Calculated properties

Crystal	Symmetry	Case	Method	Remark	Result
Sc6RhAs2	P-62m	(10-10) surface, 19.0 Å film	SevenNet-0 (machine-learned potential)	-	surface energy γ 0.8 J/m2
Sc4Te3S9	Cm	-	r2SCAN+D3(BJ)	-	atomic volume 20 Å^3/atom
ordered W0.5Mo0.5Al	P4mm, no. 99	-	r2SCAN	-	lattice constant a 3.230 angstrom; cell length c 5.858 angstrom
Cu2La4O(100) surface	I4/mmm, no. 139	7.4 Å film	r2SCAN	-	DOS within ~0.2 eV of EF 1.110 states/eV per atom
Au8BaNi4	I4/mmm, no. 139	neutral Ni on the Au site (10-fold site), 26-atom cell	r2SCAN	-	avg. 1NN radial relaxation around the defect (+ outward, − inward) -0.086 angstrom; maximum atomic displacement in the host lattice 0.155 angstrom
Ge6Ir7Mn4	Im-3m, no. 229	Fe replacing Mn, 1 in 8	r2SCAN	not the ground state	lattice constant a 8.034 angstrom; doped-site bond distance d_avg, averaged over the 12 nearest neighbours 2.843 angstrom; ΔV_atom/V_atom -0.150 %
Ge4NiPt4Ru	Amm2, no. 38	neutral Ge-site vacancy (next to 2 Ni, 4 Pt and 2 Ru), 30-atom cell, from the pure elements	r2SCAN+SOC	doubtful: it includes the strain energy of another functional's geometry	defect formation energy 2.0 eV
NNi6Pd2	-	slab model of the (111) surface, about 8 Å thick (on the ordered crystal's own axes)	HSE06	-	WF 5.1 eV
RhSi2Ti2	C2/m, no. 12	-	r2SCAN	-	atomic volume 15 Å^3/atom
GaIr2Zn(110) surface	P4/mmm, no. 123	6.4 Å film	HISS	-	WF 4.9 eV
AuIn2La3Mg3	P31m, no. 157	Hg replacing In, 1 in 12	r2SCAN	-	DOS within ~0.4 eV of EF 0.805 states/eV per atom
AlCuPt2	I4/mmm, no. 139	neutral Pt on the Cu site, 32-atom cell, from the pure elements	HSE06	doubtful: it includes the strain energy of another functional's geometry	defect formation energy 0.6 eV